HSE06 run on YAg7Al5 [C2], Ge substituting for Al (next to 6 Ag and 4 Al), 1 in 10 finished: DOS near EF (about ±0.4 eV) = 0.250 states/eV per atom
r2SCAN run on SrMg₂Zn₂Ge₂ [R3̄m] finished: DOS near EF (about ±0.4 eV) = 0.186 states/eV per atom
HSE06 run on Ti8Al5Ga [Immm] finished: DOS near EF (about ±0.4 eV) = 0.429 states/eV per atom, energy relative to the composition-weighted average of Ti₄Al₃ and Ti₄Ga₃ in their P6/mmm forms = -4.666 meV per atom
optB88-vdW run on MgY₂ScC [P4/mmm], Hf_Sc, sublattice concentration 1/6 finished: DOS near EF (about ±0.4 eV) = 0.835 states/eV per atom
PBEsol run on Ti2CrCN2 [Immm], neutral Cr-on-Ti antisite, 30-atom cell (remark: doubtful) finished: DOS near EF (about ±0.4 eV) = 0.438 states/eV per atom, spin polarisation near the Fermi level = 12.89 %, total magnetization of the cell = 9.049 μ_B, largest single-site spin moment (m_max) = 1.844 μ_B
HSE06 run on MgYAg6 [C2/m], neutral Y vacancy, 32-atom cell finished: DOS near EF (about ±0.4 eV) = 0.335 states/eV per atom
MS1 run on Cd2SeTe [P4/nmm], Ga substituting for Cd (next to 1 Se and 5 Te), 12.5% Ga finished: DOS near EF (about ±0.4 eV) = 0.208 states/eV per atom
r2SCAN run on Mo2CrPdN [P4/mmm] (remark: doubtful) finished: DOS near EF (about ±0.4 eV) = 0.816 states/eV per atom, spin polarisation near the Fermi level = 8.27 %, largest single-site spin moment (m_max) = 2.614 μ_B
LDA run on TaFe₄Zn [F4̄3m], Zr_Ta, sublattice concentration 1/4 finished: DOS near EF (about ±0.4 eV) = 0.893 states/eV per atom, spin polarisation near the Fermi level = -11.63 %, total magnetization of the cell = 20.39 μ_B, largest single-site spin moment (m_max) = 1.404 μ_B
r2SCAN run on NbCo₉Al₂ [P4/mmm], Nᵢ⁰, 48-atom simulation cell finished: DOS near EF (about ±0.4 eV) = 0.737 states/eV per atom, spin polarisation near the Fermi level = -64.47 %, total magnetization of the cell = 35.87 μ_B, largest single-site spin moment (m_max) = 1.819 μ_B
r2SCAN run on Sr₂AuGe₃ [Fmmm], Cd_Au, sublattice concentration 1/4 finished: DOS near EF (about ±0.4 eV) = 0.244 states/eV per atom
PBEsol run on titanium(II) sulfide (TiS) [P6₃/mmc], Mg_Ti, sublattice concentration 1/18 finished: DOS near EF (about ±0.4 eV) = 0.588 states/eV per atom
PBEsol run on MgVRuCo [F4̄3m] finished: DOS near EF (about ±0.4 eV) = 0.488 states/eV per atom
HSE06 run on La₆PtSe₅ [C2/m], Zr_La (site 1 of 2), sublattice concentration 1/18 finished: DOS near EF (about ±0.4 eV) = 0.440 states/eV per atom
r2SCAN run on PtPd₄Ag₂Au₂ [Immm] finished: DOS near EF (about ±0.4 eV) = 0.705 states/eV per atom, energy relative to the composition-weighted average of PtPd₄Ag₄ and PtPd₄Au₄ in their I4/mmm forms = -13.56 meV per atom
r2SCAN run on La₄Si₃ [I4̄3d], Ca_La, dopant: Ca, 12.5% finished: DOS near EF (about ±0.4 eV) = 0.654 states/eV per atom
r2SCAN run on Ag₆InSn [P6̄m2], Ga_Sn, sublattice concentration 1/6 finished: DOS near EF (about ±0.4 eV) = 0.278 states/eV per atom
PBEsol run on Ti₃GaC [R3̄m], Ge_Ga, sublattice concentration 1/7 finished: DOS near EF (about ±0.4 eV) = 0.685 states/eV per atom
PBEsol run on Na₃HgF₆ [R3], In_Hg, sublattice concentration 1/4 (remark: doubtful: the average over energy may be far from the value at the Fermi level itself, and can even change the other way) finished: DOS near EF (about ±0.4 eV) = 0.415 states/eV per atom
HSE06 run on Ca2Pd3Sb [P63/mmc], Sn substituting for Sb, 1 in 6 finished: DOS near EF (about ±0.4 eV) = 0.408 states/eV per atom
LDA run on Sn₇Ge₂Si₇ [P2] finished: DOS near EF (about ±0.4 eV) = 0.047 states/eV per atom
LDA run on La₃Co₂In₄ [P3] finished: DOS near EF (about ±0.4 eV) = 0.818 states/eV per atom
HSE06 run on Ti₆O₇ [C2/m], Se_O (site 3 of 4), sublattice concentration 1/14 finished: DOS near EF (about ±0.4 eV) = 0.233 states/eV per atom
HSEsol run on WMo₄N₅ [P6̄m2], V_N⁰ (site 2 of 3), 40-atom simulation cell finished: DOS near EF (about ±0.4 eV) = 0.409 states/eV per atom